fluorite-type platinum dialuminide [Fm-3m], (110) surface plane, 16.8-Å-thick slab
functional: DFT-PBE
surface energy: 1.33 J/m²

ordered In$_{0.5}$Al$_{0.5}$N [P3m1], (11-20) surface plane, 8.3-Å-thick slab
functional: DFT-PBEsol
surface energy: 1.49 J/m²

Ni$_3$Mg$_4$ [C2/m], (001) surface plane, 5.3-Å-thick slab
functional: DFT-PBEsol
surface energy: 1.29 J/m²

Al$_2$CuRu [P4/mmm], (110) surface plane, 6.5-Å-thick slab
functional: DFT-PBE
surface energy: 1.58 J/m²

WNbO$_4$ [Cmmm], (010) surface plane, 3.6-Å-thick slab
functional: DFT-PBE
surface energy: 1.23 J/m²

silver indium disulfide [R-3m], (11-20) surface plane, 5.7-Å-thick slab
functional: DFT (LDA)
remark: doubtful: it includes the strain energy of another functional's geometry
surface energy: 0.89 J/m²

Al$_2$GaIn$_2$Sb$_5$ [R3m], (11-20) surface plane, 4.5-Å-thick slab
functional: DFT-PBE
surface energy: 0.34 J/m²

zircon-type lutetium vanadate [I4$_1$/amd], (110) surface plane, 7.5-Å-thick slab
functional: SevenNet-0 (machine-learned potential)
surface energy: 0.79 J/m²

delta′-Ti2N [I41/amd], (110) surface, 5.8 Å film
functional: PET-MAD-S 1.6 (machine-learned potential)
surface energy: 3.09 J/m²

ordered Na$_{0.5}$Li$_{0.5}$Ga$_4$ [C2/m], (010) surface plane, 8.4-Å-thick slab
functional: PET-OMat-S (machine-learned potential)
surface energy: 0.50 J/m²

columbium carbide [P6$_3$/mmc], (10-10) surface plane, 8.0-Å-thick slab
functional: DFT-PBE
remark: doubtful: it includes the strain energy of another functional's geometry
surface energy: 2.49 J/m²
experiment: NbC (Fm-3m): mean surface energy = 2.35 J/m²

ordered Sb$_2$S$_{1.5}$Te$_{1.5}$ [Cm], (010) surface plane, 4.1-Å-thick slab
functional: DFT-PBEsol
surface energy: 0.20 J/m²

AlIn$_2$As$_2$Sb [P3m1], (11-20) surface plane, 4.3-Å-thick slab
functional: PET-OMAD-S (machine-learned potential)
surface energy: 0.44 J/m²

rutile titanium(IV) oxide, (101) surface plane, 12.5-Å-thick slab
functional: DFT-PBEsol
remark: doubtful: it includes the strain energy of another functional's geometry
surface energy: 1.16 J/m²
experiment: TiO2 (rutile, P42/mnm): mean surface energy = 2.2 J/m² (anhydrous surface)

Co2HfSi2 [I4/mmm], (100) surface, 7.4 Å film
functional: MACE-MPA-0 (machine-learned potential)
surface energy: 2.41 J/m²

Al$_2$CuAg [Pmmm], (110) surface plane, 10.2-Å-thick slab
functional: DFT (LDA)
remark: doubtful: it includes the strain energy of another functional's geometry
surface energy: 1.32 J/m²

gold, (111) surface plane, 16.5-Å-thick slab
functional: WC
remark: doubtful: it includes the strain energy of another functional's geometry
surface energy: 0.95 J/m²
experiment: Au (Fm-3m): mean surface energy = 1.41 J/m² (at melting point, in vacuum, zero creep)

Ga$_2$In$_3$P$_3$As$_2$ [Imm2], (010) surface plane, 8.1-Å-thick slab
functional: SevenNet-0 (machine-learned potential)
surface energy: 0.51 J/m²

Nb$_2$Se$_3$ [P2$_1$/m], (010) surface plane, 5.2-Å-thick slab
functional: DFT-PBE
surface energy: 0.67 J/m²

HgCd$_4$SSe$_4$ [R3m], (11-20) surface plane, 4.3-Å-thick slab
functional: PET-OMat-S (machine-learned potential)
surface energy: 0.19 J/m²

Li3Ag [Fm-3m], (110) surface, 11.3 Å film
functional: DFT-PBEsol
surface energy: 0.66 J/m²

WZ aluminium arsenide, (11-20) surface plane, 12.0-Å-thick slab
functional: DFT-PBEsol
surface energy: 0.73 J/m²

Sc2InN3 [Immm], (001) surface, 9.6 Å film
functional: PET-MAD-S 1.6 (machine-learned potential)
surface energy: 2.80 J/m²

aluminium nitride, (10-10) surface plane, 13.5-Å-thick slab
functional: DFT-PBE
surface energy: 2.13 J/m²